Crystal; Space group; System; Method; Remark; Result
IrSi; Pnma, no. 62; vacancies created by randomly removing Ir atoms, 24% of Ir sites, equivalent to 12.0 per 100 total lattice sites; GGA-PBEsol; a cell changed shape, which a film might not allow; density of states at the Fermi level 0.27 states/(eV atom)
Co; Fm-3m, no. 225; unsupported (111) film with a thickness of 0.4 nm, made, 2 ML thick; RPBE on rescaled PBEsol geometries; -; density of states at the Fermi level 0.781 states/(eV atom)
Ir; Fm-3m, no. 225; unsupported (100) film with a thickness of 0.77 nm, made, 4 atomic planes, ordered array of 6.7 O adatoms per nm² on the upper surface; r²SCAN; -; density of states at the Fermi level (per atom of the conductor) 1.27 states/(eV atom)
PtAl; P213, no. 198; unsupported (100) film with a thickness of 1.71 nm, made, thickness 14 atomic layers, two mixed Al/Pt surfaces, each cut 0.92 Å above the underlying Al/Pt layer; RPBE on rescaled r2SCAN geometries; -; density of states at the Fermi level 0.176 states/(eV atom)